Calculated properties

[PBE0-D3(BJ)] gas-phase reaction SiH3(vinyl) → SiH2 + C2H4: transition-state imaginary wavenumber (magnitude) = 851 cm⁻¹, length of the Si-H bond being cleaved at the first-order saddle point = 1.570 angstrom, length of the Si-C bond being cleaved at the first-order saddle point = 2.095 angstrom, d(C-H) of the forming bond in the transition state = 1.347 angstrom
[PBE0-D3(BJ)] the gas-phase reaction GeMe3(OiPr) → GeHMe3 + Me2CO: transition-state imaginary wavenumber (magnitude) = 542 cm⁻¹, length of the C-H bond being cleaved at the first-order saddle point = 1.333 angstrom, length of the Ge-O bond being cleaved at the first-order saddle point = 2.274 angstrom, d(Ge-H) of the forming bond in the transition state = 1.743 angstrom
[ωB97M-V] gas-phase reaction SiH3Cl → SiH2 + HCl: transition-state imaginary wavenumber (magnitude) = 752 cm⁻¹, length of the Si-H bond being cleaved at the first-order saddle point = 1.762 angstrom, length of the Si-Cl bond being cleaved at the first-order saddle point = 2.524 angstrom, d(Cl-H) of the forming bond in the transition state = 1.447 angstrom
[ωB97M-V] gas-phase reaction Ru(acac)3 → Ru(acac)2(CH3) + CH3C(O)CHCO, acac: acetylacetonate (remark: a bond opens before this saddle, over an unknown barrier): TS imaginary mode frequency (absolute value) = 124 cm⁻¹, C–C separation in the transition state of the bond undergoing scission = 2.327 angstrom, transition-state Ru–O bond length for the bond being broken = 3.125 angstrom, Ru–C distance in the transition state, forming bond = 2.169 angstrom
[PBE0-D3(BJ)] gas-phase reaction SiI3OH → SiI2O + HI: TS imaginary mode frequency (absolute value) = 148 cm⁻¹, transition-state Si–I bond length for the bond being broken = 3.255 angstrom, transition-state O–H bond length for the bond being broken = 1.752 angstrom, I–H distance in the transition state, forming bond = 1.671 angstrom
[PBE0-D3(BJ)] gas-phase reaction Ir(Me-amd)(chd) + NH3 → Ir(NH2)(chd) + HMe-amd, Me-amd: N,N'-dimethylacetamidinato, chd: 1,3-cyclohexadiene: transition-state imaginary wavenumber (magnitude) = 955 cm⁻¹, length of the N-H bond being cleaved at the first-order saddle point = 1.268 angstrom, length of the Ir-N bond being cleaved at the first-order saddle point = 3.341 angstrom, d(N-H) of the forming bond in the transition state = 1.268 angstrom, d(Ir-N) of the forming bond in the transition state = 2.073 angstrom
[PBE0-D3(BJ)] gas-phase reaction SeEt2 + HF → SeEtF + C2H6: transition-state imaginary wavenumber (magnitude) = 1521 cm⁻¹, length of the F-H bond being cleaved at the first-order saddle point = 1.210 angstrom, length of the Se-C bond being cleaved at the first-order saddle point = 2.470 angstrom, d(C-H) of the forming bond in the transition state = 1.338 angstrom, d(Se-F) of the forming bond in the transition state = 2.216 angstrom
[PBE0-D3(BJ)] gas-phase reaction NbF5 + H2O → NbF4(OH) + HF: transition-state imaginary wavenumber (magnitude) = 492 cm⁻¹, length of the O-H bond being cleaved at the first-order saddle point = 1.296 angstrom, length of the Nb-F bond being cleaved at the first-order saddle point = 2.202 angstrom, d(F-H) of the forming bond in the transition state = 1.084 angstrom, d(Nb-O) of the forming bond in the transition state = 2.052 angstrom
[PBE0-D3(BJ)] gas-phase reaction VCp2 + NH3 → VCp(NH2) + CpH: transition-state imaginary wavenumber (magnitude) = 605 cm⁻¹, length of the N-H bond being cleaved at the first-order saddle point = 1.631 angstrom, length of the V-C bond being cleaved at the first-order saddle point = 3.001 angstrom, d(C-H) of the forming bond in the transition state = 1.204 angstrom, d(V-N) of the forming bond in the transition state = 2.048 angstrom
[ωB97M-V] gas-phase reaction AlH2F → AlF + H2 (remark: the program warned about an electronic state): TS imaginary mode frequency (absolute value) = 1780 cm⁻¹, shortest Al-H distance in the transition state (breaking bond) = 1.554 Å, longest Al-H distance in the transition state (breaking bond) = 1.854 Å, hydrogen–hydrogen distance in the transition state (bond being made) = 1.365 angstrom
[PBE0-D3(BJ)] gas-phase reaction SbH2(iBu) → SbH + isobutane: transition-state imaginary wavenumber (magnitude) = 1177 cm⁻¹, length of the Sb-H bond being cleaved at the first-order saddle point = 1.764 angstrom, length of the Sb-C bond being cleaved at the first-order saddle point = 2.449 angstrom, d(C-H) of the forming bond in the transition state = 1.484 angstrom
[PBE0-D3(BJ)] the gas-phase reaction TaO(NMe2)3 → Ta(O)H(NMe2)2 + MeN=CH2: transition-state imaginary wavenumber (magnitude) = 180 cm⁻¹, length of the C-H bond being cleaved at the first-order saddle point = 2.023 angstrom, length of the Ta-N bond being cleaved at the first-order saddle point = 2.352 angstrom, d(Ta-H) of the forming bond in the transition state = 1.878 angstrom
[PBE0-D3(BJ)] gas-phase reaction La(OMe)3 + H2O → La(OH)(OMe)2 + MeOH: transition-state imaginary wavenumber (magnitude) = 734 cm⁻¹, length of the O-H bond being cleaved at the first-order saddle point = 1.212 angstrom, length of the La-O bond being cleaved at the first-order saddle point = 2.410 angstrom, d(O-H) of the forming bond in the transition state = 1.209 angstrom, d(La-O) of the forming bond in the transition state = 2.443 angstrom
[ωB97M-V] gas-phase reaction InCl3 + HF → InFCl2 + HCl: transition-state imaginary wavenumber (magnitude) = 230 cm⁻¹, length of the F-H bond being cleaved at the first-order saddle point = 1.472 angstrom, length of the In-Cl bond being cleaved at the first-order saddle point = 2.641 angstrom, d(Cl-H) of the forming bond in the transition state = 1.380 angstrom, d(In-F) of the forming bond in the transition state = 2.030 angstrom
[PBE0-D3(BJ)] gas-phase reaction InMe3 + HF → InMe2F + CH4: transition-state imaginary wavenumber (magnitude) = 774 cm⁻¹, length of the F-H bond being cleaved at the first-order saddle point = 1.108 angstrom, length of the In-C bond being cleaved at the first-order saddle point = 2.372 angstrom, d(C-H) of the forming bond in the transition state = 1.476 angstrom, d(In-F) of the forming bond in the transition state = 2.299 angstrom
[PBE0-D3(BJ)] the gas-phase reaction WF4 + SiH4 → WHF3 + SiH3F: transition-state imaginary wavenumber (magnitude) = 128 cm⁻¹, length of the Si-H bond being cleaved at the first-order saddle point = 1.726 angstrom, length of the W-F bond being cleaved at the first-order saddle point = 2.081 angstrom, d(W-H) of the forming bond in the transition state = 1.759 angstrom, d(F-Si) of the forming bond in the transition state = 1.856 angstrom
[PBE0-D3(BJ)] gas-phase reaction MoOF3 + SiH4 → Mo(O)HF2 + SiH3F: transition-state imaginary wavenumber (magnitude) = 266 cm⁻¹, length of the Si-H bond being cleaved at the first-order saddle point = 1.751 angstrom, length of the Mo-F bond being cleaved at the first-order saddle point = 2.052 angstrom, d(Mo-H) of the forming bond in the transition state = 1.812 angstrom, d(F-Si) of the forming bond in the transition state = 1.860 angstrom
[PBE0-D3(BJ)] the gas-phase reaction GeMe3(NEt2) → GeMe3(NHEt) + C2H4: transition-state imaginary wavenumber (magnitude) = 915 cm⁻¹, length of the C-H bond being cleaved at the first-order saddle point = 1.718 angstrom, length of the N-C bond being cleaved at the first-order saddle point = 1.557 angstrom, d(N-H) of the forming bond in the transition state = 1.139 angstrom
[PBE0-D3(BJ)] gas-phase reaction CoF2 + SiH4 → CoHF + SiH3F: transition-state imaginary wavenumber (magnitude) = 267 cm⁻¹, length of the Si-H bond being cleaved at the first-order saddle point = 1.749 angstrom, length of the Co-F bond being cleaved at the first-order saddle point = 1.948 angstrom, d(Co-H) of the forming bond in the transition state = 1.662 angstrom, d(F-Si) of the forming bond in the transition state = 1.816 angstrom
[PBE0-D3(BJ)] gas-phase reaction PH2(hmds) → PH + SiMe3(NHSiMe3), hmds: bis(trimethylsilyl)amido: transition-state imaginary wavenumber (magnitude) = 1480 cm⁻¹, length of the P-H bond being cleaved at the first-order saddle point = 1.574 angstrom, length of the P-N bond being cleaved at the first-order saddle point = 1.956 angstrom, d(N-H) of the forming bond in the transition state = 1.289 angstrom
[PBE0-D3(BJ)] gas-phase reaction InH2(SiMe3) → InH + SiHMe3: transition-state imaginary wavenumber (magnitude) = 440 cm⁻¹, length of the In-H bond being cleaved at the first-order saddle point = 1.952 angstrom, length of the In-Si bond being cleaved at the first-order saddle point = 2.575 angstrom, d(Si-H) of the forming bond in the transition state = 1.978 angstrom
[PBE0-D3(BJ)] gas-phase reaction GaCl2(NHMe) → GaHCl2 + HN=CH2: transition-state imaginary wavenumber (magnitude) = 676 cm⁻¹, length of the C-H bond being cleaved at the first-order saddle point = 1.692 angstrom, length of the Ga-N bond being cleaved at the first-order saddle point = 1.995 angstrom, d(Ga-H) of the forming bond in the transition state = 1.686 angstrom
[PBE0-D3(BJ)] gas-phase reaction BHCl2 → BCl + HCl: TS imaginary mode frequency (absolute value) = 550 cm⁻¹, transition-state B–Cl bond length for the bond being broken = 2.66 angstrom, transition-state B–H bond length for the bond being broken = 1.386 angstrom, Cl–H distance in the transition state, forming bond = 1.539 angstrom
[PBE0-D3(BJ)] gas-phase reaction Hf(NEtMe)4 → Hf(NHMe)(NEtMe)3 + C2H4: transition-state imaginary wavenumber (magnitude) = 1021 cm⁻¹, length of the C-H bond being cleaved at the first-order saddle point = 1.699 angstrom, length of the N-C bond being cleaved at the first-order saddle point = 1.538 angstrom, d(N-H) of the forming bond in the transition state = 1.155 angstrom